DFT results

hexagonal CrSi$_{2}$, neutral vacant Si site, supercell of 27 atoms, under silicon-rich conditions; DFT-PBE; energy of formation 1.65 eV